[r²SCAN molecular dynamics] bare TiN(100) slab, recoil ejection of N from the surface, outermost N atom with 5 N-Ti bonds to the surface, 9.635 eV recoil along the outward surface normal, 0.71 nm² cell, 0 K, single trajectory: upward displacement of the N atom at 4.76 fs = 0.54 Å, upward displacement of the N atom at 9.96 fs = 1.07 Å, upward displacement of the N atom at 14.99 fs = 1.51 Å, upward displacement of the N atom at 22.7 fs = 2.04 Å, upward displacement of the N atom at 33.5 fs = 2.56 Å, upward displacement of the N atom at 45.77 fs = 3.00 Å
[r²SCAN molecular dynamics] bare cubic TaN(100), recoil ejection of N from the surface, outermost N atom with 5 N-Ta bonds to the surface, 7.99 eV recoil along the outward surface normal, 0.77 nm² cell, 0 K, single trajectory: upward displacement of the N atom at 5.21 fs = 0.54 Å, upward displacement of the N atom at 10.87 fs = 1.07 Å, upward displacement of the N atom at 16.46 fs = 1.51 Å, upward displacement of the N atom at 25.55 fs = 2.03 Å, upward displacement of the N atom at 38.98 fs = 2.55 Å, upward displacement of the N atom at 55.73 fs = 3.05 Å